| formula | system | functional | remark | result |
|---|---|---|---|---|
| Ge segregant at the N-terminated Mo(110)/TiN(111) coincidence interface | one solute atom per 0.98 nm², matched at 14:13 surface cells, rotated by 0.8°, TiN strained by 0.2% and -2.7% | RPBE | the same calculation in r2SCAN missed its lab check; an idealized interface, with no sites tried inside the TiN; the fracture surfaces are metastable | change in ideal work of separation per segregant atom, Rice-Wang thermodynamic model, segregant on the Mo fracture surface (negative if embrittling) -1.70 eV |
| Cl in place of Si at the coincidence heterointerface of tetragonal MoSi2(110) and pure Ru(0001) | one solute atom per 1.24 nm², matched at 7:19 surface cells, rotated by 4.2°, Ru strained by 1.6% and 1.3% | PBEsol | the same calculation in r2SCAN missed its lab check; an idealized interface, with no sites tried inside the Ru; the conductor would break within itself first | change in ideal work of separation per segregant atom, Rice-Wang thermodynamic model, segregant on the MoSi2 fracture surface (negative if embrittling) -2.75 eV |
| As at the Σ19 (116) symmetric tilt grain boundary about [1-10] in bcc Mo | one solute atom per 0.61 nm² | r2SCAN | only its sign was checked against measurements | ΔW_sep per solute atom (Rice-Wang), as-cleaved solute site, negative for embrittlement -1.33 eV; solute-induced change in work of separation, without solute migration to a more stable surface site -0.35 J m⁻² |
| Zr on the Al site at the (112)[1-10] symmetric tilt grain boundary in θ-CuAl2 | one solute atom per 0.83 nm² | r2SCAN | not checked against measurements; the fracture surfaces are metastable | ΔW_sep per solute atom (Rice-Wang), as-cleaved solute site, negative for embrittlement 1.81 eV; solute-induced change in work of separation, without solute migration to a more stable surface site 0.35 J m⁻²; surface segregation energy from a substitutional site in bulk CuAl2, solute left at its as-cleaved site (negative if bound) 1.51 eV |
| Ru-for-Sc substitution at the Σ3 (112)[1-10] STGB of L1_2 Al3Sc | one solute atom per 1.64 nm² | RPBE | not checked against measurements; the cut leaves faces that lie above the crystal's plain ones | ΔW_sep per solute atom (Rice-Wang), as-cleaved solute site, negative for embrittlement 0.04 eV |
| antimony at the coincidence interface joining the (111) face of copper to the tantalum-terminated (0001) face of trigonal Ta2N | one solute atom per 0.72 nm², matched at 13:9 surface cells, rotated by 13.9°, Ta2N strained by -1.2% and -1.2% | r2SCAN | this method missed its lab check; an idealized interface, with no sites tried inside the Ta2N; the conductor would break within itself first | change in ideal work of separation per segregant atom, Rice-Wang thermodynamic model, segregant on the Cu fracture surface (negative if embrittling) -1.67 eV; ΔW_sep (solute on the Cu fracture surface) -0.37 J m⁻² |
| hcp Ru (10-11)[1-210] symmetric tilt grain boundary containing Ga | one solute atom per 0.66 nm² | RPBE | only its sign in r2SCAN was checked against measurements | Rice-Wang change in cleavage work per impurity atom (negative when embrittling), impurity at its minimum-energy site on either cleaved surface -1.02 eV |
| Mg at the coincidence interface of Cu(001) with TiN(001) | one solute atom per 0.83 nm², matched at 13:9 surface cells, rotated by 33.7°, TiN strained by 1.5% and 1.5% | r2SCAN | this method missed its lab check; an idealized interface, with no sites tried inside the TiN | change in ideal work of separation per segregant atom, Rice-Wang thermodynamic model, segregant on the TiN fracture surface (negative if embrittling) 1.79 eV; ΔW_sep/A, solute on the TiN fracture surface 0.35 J m⁻² |
| Nb at the Σ3 symmetric tilt boundary with (112) boundary plane and [1-10] tilt axis in fcc Ir | one solute atom per 0.72 nm² | r2SCAN | only its sign was checked against measurements | Rice-Wang change in cleavage work per impurity atom (negative when embrittling), impurity at its minimum-energy site on either cleaved surface -0.38 eV; W_sep(segregated) − W_sep(clean), solute at the lowest-energy site on either fracture surface -0.08 J m⁻² |
| W substituting for Si at the (101) twin boundary in MnP-type NiSi | one solute atom per 1.01 nm² | PBEsol | not checked against measurements; the fracture surfaces are metastable; may depend strongly on the coverage | ΔW_sep per solute atom (Rice-Wang), as-cleaved solute site, negative for embrittlement 0.33 eV |
| interfacial Re in the Cu(111)/bcc-Ta(110) coincidence-lattice supercell | one solute atom per 0.78 nm², matched at 14:10 surface cells, rotated by 10.2°, Ta strained by 3.1% and -2.7% | RPBE | the same calculation in r2SCAN missed its lab check; an idealized interface, with no sites tried inside the Ta; the conductor would break within itself first | change in ideal work of separation per segregant atom, Rice-Wang thermodynamic model, segregant on the Cu fracture surface (negative if embrittling) 1.47 eV |
| W replacing Sc at the coincidence interface between Al3Sc(111) and Ti(0001) | one solute atom per 0.87 nm², matched at 1:4 surface cells, rotated by 0°, Ti strained by -1.6% and -1.6% | RPBE | the same calculation in r2SCAN missed its lab check; an idealized interface, with no sites tried inside the Ti; the conductor would break within itself first | change in ideal work of separation per segregant atom, Rice-Wang thermodynamic model, segregant on the Ti fracture surface (negative if embrittling) 3.69 eV |
| interfacial F at coincident Ir(111)/w-AlN(000-1) (N-terminated) | one solute atom per 0.77 nm², matched at 4:3 surface cells, rotated by 30°, AlN strained by 1% and 1% | PBEsol | the same calculation in r2SCAN missed its lab check; an idealized interface, with no sites tried inside the AlN; a lower, rearranged form isn't counted; a lower, rearranged form on a fracture surface isn't counted; the fracture surfaces are metastable; includes a transfer of charge that parted faces wouldn't have | change in ideal work of separation per segregant atom, Rice-Wang thermodynamic model, segregant on the AlN fracture surface (negative if embrittling) -0.77 eV |
| Mn substituting for Si at the coincidence interface of Si-terminated CoSi2(111) with N-terminated wurtzite AlN(000-1) | one solute atom per 1.10 nm², matched at 9:13 surface cells, rotated by 13.9°, AlN strained by 0.7% and 0.7% | RPBE | the same calculation in r2SCAN missed its lab check; an idealized interface, with no sites tried inside the AlN; the conductor would break within itself first; includes a transfer of charge that parted faces wouldn't have | change in ideal work of separation per segregant atom, Rice-Wang thermodynamic model, segregant on the AlN fracture surface (negative if embrittling) -0.84 eV |
| interfacial In at coincident Cu(111)/w-AlN(000-1) (N-terminated) | one solute atom per 0.72 nm², matched at 13:9 surface cells, rotated by 13.9°, AlN strained by -2.2% and -2.2% | PBEsol | the same calculation in r2SCAN missed its lab check; an idealized interface, with no sites tried inside the AlN; the cell's two interfaces act on each other across the thin layer; the fracture surfaces are metastable; the conductor would break within itself first | change in ideal work of separation per segregant atom, Rice-Wang thermodynamic model, segregant on the Cu fracture surface (negative if embrittling) -0.46 eV |
| O segregated at the Σ9 (221)[1-10] symmetric tilt grain boundary in bcc W | one solute atom per 0.90 nm² | RPBE | only its sign in r2SCAN was checked against measurements | Rice-Wang change in cleavage work per impurity atom (negative when embrittling), impurity at its minimum-energy site on either cleaved surface -2.01 eV |